Calculated properties

[SevenNet-0 (machine-learned potential)] BaZrTe6 (space group Amm2), neutral Te vacancy (site 1 of 6), 32-atom cell, from the pure elements (remark: doubtful: it includes the strain energy of another functional's geometry): formation energy = -0.11 eV
[PBEsol] Li4WO4(101) slab (space group I4/m), slab thickness = 11.6 Å: calculated band gap = 0.00 eV
[HSE06@PBE] CaZn2As2 (space group P-3m1): calculated band gap = 1.07 eV
[r²SCAN] Al5P2As3 (space group I-4m2): calculated widest gap near the Fermi level = 1.764 eV, calculated gap between filled and empty levels = 1.764 eV